## Heusler InAu2Lu
r²SCAN+SOC results
formation energy from the elements: -0.7 eV per atom

## AlTi3N (P4/mbm, #127)
DFT (r2SCAN) results
formation energy from the elements: -1.1 eV per atom

## NbSbO5 (P4/n, #85)
r²SCAN+rVV10 results
formation energy from the elements: -2.1 eV per atom

## GaCuMg (P-62m, #189)
MS1 results
formation energy from the elements: -0.2 eV per atom

## ZnWO4 (C2/c)
DFT (PBEsol) results
remark: doubtful: it includes the strain energy of another functional's geometry
formation energy from the elements: -2.0 eV per atom
observed: ZnWO4 (monoclinic, P2/c): formation enthalpy = -1230.9 kJ/mol (298 K)

## Sn6SiGe5 (Cm, #8)
MACE-MPA-0 (machine-learned potential) results
formation energy from the elements: 0.1 eV per atom

## Gd4Pd3PtBi4 (P-43m)
PET-OMat-S (machine-learned potential) results
formation energy from the elements: -0.9 eV per atom

## SnGaLa2 (Amm2, #38)
DFT (PBEsol) results
formation energy from the elements: -0.7 eV per atom

## CoRbSe2 (I-4m2, #119)
DFT (LDA) results
formation energy from the elements: -0.6 eV per atom

## ordered IrGa0.5Al0.5 (P4/mmm, #123)
hybrid DFT (HSE06) results
formation energy from the elements: -0.9 eV per atom

## Hg3SbAs2P3 (P31m)
vdW-DF2 results
formation energy from the elements: 0.0 eV per atom

## Al2InNAs2 (Imm2, #44)
DFT (PBEsol) results
formation energy from the elements: -0.4 eV per atom

## ordered PbS0.5Se0.25Te0.25 (P4mm, #99)
LAK results
formation energy from the elements: -0.6 eV per atom

## Al3Pd2Y (P6/mmm, #191)
DFT (LDA) results
formation energy from the elements: -0.9 eV per atom

## SnPb2MgSeS3 (Pm, #6)
MACE-MPA-0 (machine-learned potential) results
formation energy from the elements: -0.7 eV per atom

## Ruddlesden–Popper TiLaNaO4
SOGGA11 results
remark: doubtful: it includes the strain energy of another functional's geometry
formation energy from the elements: -2.6 eV per atom

## AlIn6N6Sb (R3m, #160)
DFT (r2SCAN) results
formation energy from the elements: -0.2 eV per atom

## Mo3Ge4Si2 (C222, #21)
SCAN results
remark: doubtful: it includes the strain energy of another functional's geometry
formation energy from the elements: -0.2 eV per atom

## V2HfC3 (P-3m1, #164)
DFT (r2SCAN) results
formation energy from the elements: -0.7 eV per atom

## ordered FrMnBr2.5Cl0.5 (Amm2, #38)
DFT (r2SCAN) results
remark: not the ground state
formation energy from the elements: -1.8 eV per atom

## VAlCa2O6 (Fm-3m, #225)
AM05 results
formation energy from the elements: -3.0 eV per atom

## Pd2Fe2Cr (I4/mmm, #139)
DFT (PBEsol) results
remark: doubtful
formation energy from the elements: 0.1 eV per atom

## ordered Mo0.5W1.5Ta (P2/m, #10)
hybrid DFT (HSE06) results
formation energy from the elements: -0.1 eV per atom

## Mo2WRh5 (Amm2)
DFT (r2SCAN) results
formation energy from the elements: -0.2 eV per atom

## V2CoO6 (C2/m, #12)
DFT (r2SCAN) results
formation energy from the elements: -2.2 eV per atom

## Cu2YLaO4 (P-3m1, #164)
DFT (PBEsol) results
formation energy from the elements: -2.4 eV per atom

## ordered Si0.5Ge0.125Sn0.375 (R3, #146)
MACE-MPA-0 (machine-learned potential) results
formation energy from the elements: 0.3 eV per atom

## ordered Cs1.5K0.5Mo0.5W0.5O4 (P3m1, #156)
AM05 results
formation energy from the elements: -2.3 eV per atom

## Cu2BaBP (I4mm, #107)
r²SCAN+D3(BJ)-ATM results
formation energy from the elements: -0.2 eV per atom

## TiLi2F6 (P-31m, #162)
DFT (PBEsol) results
formation energy from the elements: -3.3 eV per atom

## YHI2 (P63/mmc, #194)
r²SCAN+D3(BJ) results
formation energy from the elements: -1.6 eV per atom

## SnAg2STe2 (P3m1, #156)
optB88-vdW results
formation energy from the elements: -0.2 eV per atom